Computed values

Measurements on Zr (α (hcp), P63/mmc) find a mean surface energy of 1.9 J/m². The (11-20) surface of alpha-Zr in P63/mmc was studied in r²SCAN, where its surface energy per unit area equals 1.76 J m-2.
Within r2SCAN+rVV10, against HSE06's band edges, the point defect Zn_i in CaCd2Sb2 in P-3m1 is found to have a donor transition level below the conduction band minimum of 0.56 eV and a deepest defect level measured from the nearest band edge of 0.24 eV.